Simulation summary

Crystal; Symmetry; Theory; Remark; Result; experimental value
rhombohedral Na₅Ir₃O₁₂; R3̄; r2SCAN; -; "largest atomic moment 0.22 μB; magnetisation 0.10 T; size of the spin polarisation at Fermi level 100 %; lead of parallel spins over the best other order 5 meV per magnetic atom"; -
orthorhombic LiMn₂O₄; Imma; r2SCAN+rVV10; -; "largest atomic moment 3.21 μB; magnetisation 0.00 T; lead of parallel spins over the best other order -34 meV per magnetic atom"; -
orthorhombic KFe₂S₃; Cmcm; r2SCAN; -; "largest atomic moment 3.07 μB; magnetisation 0.00 T"; -
MnReI6; P-62m; r2SCAN+U+rVV10; -; "largest atomic moment 4.50 μB; magnetisation 0.00 T; lead of parallel spins over the best other order -68 meV per magnetic atom"; -
tetragonal YMn₂GeSi; I4mm; r2SCAN; -; "largest atomic moment 3.36 μB; magnetisation 0.00 T; size of the spin polarisation at Fermi level 0.0 %; lead of parallel spins over the best other order -44 meV per magnetic atom"; -
rhombohedral Cd₂Co₃O₈; R3̄m; r2SCAN; the magnetic order is undecided; "largest atomic moment 0.76 μB; magnetisation 0.25 T; lead of parallel spins over the best other order 0.5 meV per magnetic atom"; -
K2FeH5; Cm; r2SCAN; -; "largest atomic moment 0.06 μB; magnetisation 0.00 T; lead of parallel spins over the best other order 0.0 meV per magnetic atom"; -
CsKAgF6; Cm; r2SCAN; the magnetic order is undecided; "largest atomic moment 0.37 μB; magnetisation 0.00 T; lead of parallel spins over the best other order -1 meV per magnetic atom"; -
monoclinic CrNbCl₆; C2/m; r2SCAN+U+rVV10; the magnetic order is undecided; "largest atomic moment 3.36 μB; magnetisation 0.17 T; lead of parallel spins over the best other order -0.1 meV per magnetic atom"; -
triclinic Co₄O₅; P1̄; r2SCAN+U+rVV10; -; "largest atomic moment 2.68 μB; magnetisation 0.00 T; lead of parallel spins over the best other order -155 meV per magnetic atom"; -
BaV6O11; P63/mmc; r2SCAN; -; "largest atomic moment 1.38 μB; magnetisation 0.60 T; size of the spin polarisation at Fermi level 100 %; lead of parallel spins over the best other order 21 meV per magnetic atom"; -
cubic Li₃FeP₂; Pn3̄m; r2SCAN; -; "largest atomic moment 3.32 μB; magnetisation 0.00 T; lead of parallel spins over the best other order -468 meV per magnetic atom"; -
orthorhombic HgFeI₄; I222; r2SCAN+U+rVV10; -; "largest atomic moment 3.59 μB; magnetisation 0.00 T; lead of parallel spins over the best other order -1 meV per magnetic atom"; -
tetragonal NiIrBe; I4mm; r2SCAN; the magnetic order is undecided; "largest atomic moment 0.55 μB; magnetisation 0.29 T; size of the spin polarisation at Fermi level 31 %; lead of parallel spins over the best other order 4 meV per magnetic atom"; -
CaCu5-type ThNi₅; -; r2SCAN; -; "largest atomic moment 0.40 μB; magnetisation 0.19 T; size of the spin polarisation at Fermi level 49 %; lead of parallel spins over the best other order 17 meV per magnetic atom"; -
Chevrel-phase BaMo₆S₈; -; r2SCAN; -; "largest atomic moment 0.17 μB; magnetisation 0.07 T; size of the spin polarisation at Fermi level 6 %; lead of parallel spins over the best other order 9 meV per magnetic atom"; -
Ca2FeNbO6; R3; r2SCAN+U; -; "largest atomic moment 3.97 μB; magnetisation 0.00 T; lead of parallel spins over the best other order -17 meV per magnetic atom"; -
monoclinic NaMn(SO₄)F; C2/c; r2SCAN; -; "largest atomic moment 4.10 μB; magnetisation 0.00 T; lead of parallel spins over the best other order -21 meV per magnetic atom"; -
trigonal Cs₂CoVCl₆; P3̄m1; r2SCAN; -; "largest atomic moment 2.44 μB; magnetisation 0.00 T"; -
orthorhombic KCrPO₄; Pmn2₁; r2SCAN+U; the magnetic order is undecided; "largest atomic moment 3.13 μB; magnetisation 0.44 T; lead of parallel spins over the best other order 0.0 meV per magnetic atom"; -
trigonal Mn₃Fe₂Se₆; P3̄m1; r2SCAN; -; "largest atomic moment 4.33 μB; magnetisation 0.00 T; size of the spin polarisation at Fermi level 0.0 %; lead of parallel spins over the best other order -223.1 meV per magnetic atom"; -
orthorhombic Mn₆Fe₃Se₁₀; C222; r2SCAN; the magnetic order is undecided; "largest atomic moment 4.24 μB; magnetisation 0.15 T; lead of parallel spins over the best other order -207 meV per magnetic atom"; -
rhombohedral LaMnO₃; -; PBE; -; "largest atomic moment 3.28 μB; magnetisation 0.77 T; size of the spin polarisation at Fermi level 93 %; lead of parallel spins over the best other order 31 meV per magnetic atom"; LaMnO3 (perovskite, Pnma): ordered moment 3.9 μB (for Mn)
monoclinic TlCu(SeO₄)(OH); P2₁/m; r2SCAN+rVV10; -; "largest atomic moment 0.69 μB; magnetisation 0.00 T; lead of parallel spins over the best other order -8 meV per magnetic atom"; -